First-principles data

Crystal; Space group; System; Theory; Result; experiment
ilmenite-type MnTiO₃; -; -; r2SCAN; "modulus of rigidity 68 GPa; modulus of elasticity in tension 182 GPa"; -
AcN; P6₃mc; temperature: 300, mass of: N, mass: 111.0; Boltzmann equation in the hybrid HSE06, with N's mass set to 111; "proportion of lattice thermal conductivity due to interband phonon tunnelling at room temperature (Boltzmann transport, HSE06, modified mass for one element) 0.58 %; proportion of heat-carrying phonon scattering due to 4-phonon interactions at room temperature (Peierls-Boltzmann equation, HSE06 hybrid functional, one element assigned a different mass) 4.2 %; phonon mean free path at 50% cumulative lattice thermal conductivity at room temperature (BTE, HSE06, one element's mass changed) 30.7 nm; κ_lat(300 K) along the a axis from the BTE with HSE06 force constants and mass substitution on one element 9.77 W/m-K; BTE-calculated LTC along the b axis at room temperature using the HSE06 hybrid functional with one element assigned a different mass 9.77 W/m-K; HSE06 phonon thermal conductivity in the c direction at room temperature from the Boltzmann transport equation with the mass of one atomic species changed 11.79 W/m-K"; -
Tb₄N₃; I4/mmm; -; anisotropic Eliashberg theory in r2SCAN; Tc within anisotropic Migdal-Eliashberg theory at the r2SCAN level 0.3 K; -
CaWN₃; C2/m; -; r2SCAN; "theoretical density 6.10 g/cm³; energy relative to competing phases 105 meV atom⁻¹; cohesive energy Ec 5.68 eV/atom"; -
Pb₄Zr₃TiO₁₂; Pm; -; HSE06; static k value 64.3; PbZr0.75Ti0.25O3 (alloy): static permittivity 380 (ceramic, doped with 1 mol% Nb2O5)
LaOI; P4/nmm; -; r2SCAN+rVV10; "κph,a (300 K, r2SCAN BTE) 8.46 W/m-K; BTE-calculated b-direction phonon thermal conductivity κph at room temperature in r2SCAN 8.46 W/m-K; κL along c at room temperature (r2SCAN-BTE) 1.14 W/m-K; Λ50 at room temperature (phonon BTE, r2SCAN) 31.9 nm; lattice contribution to the thermal conductivity at room temperature (directional average, single isotope per element, r2SCAN + BTE) 6.02 W/m-K; four-phonon contribution to the total scattering rate of heat-carrying phonons at room temperature (BTE, r2SCAN) 10.0 %"; -
antiperovskite Mn₃InN; Pm3̄m; -; Meep, on r2SCAN; "dense-line contrast of the mask 93.9 %; mask's best-focus shift between two pitches 8.4 nm"; -
geikielite (MgTiO₃); R3̄; temperature: 300, grain: 20; Boltzmann equation in PBEsol; "average lattice thermal conductivity at room temperature from the Boltzmann transport equation (PBEsol) 10.93 W/m-K; phonon thermal conductivity κph in the direction where it is lowest, from the Boltzmann equation with the PBEsol functional at room temperature 10.21 W/m-K; lattice thermal conductivity anisotropy κ_max/κ_min at room temperature (PBEsol, BTE) 1.11; mean relative phonon linewidth at room temperature (BTE, PBEsol) 1.90 %; relative contribution of phonon coherences to the lattice thermal conductivity at room temperature (BTE, PBEsol) 5.00 %; average lattice thermal conductivity for a grain size of 20 nm at room temperature (BTE, PBEsol) 4.56 W/m-K"; thermal conductivity 7.53 W/(m K) (commercial dielectric ceramic grade)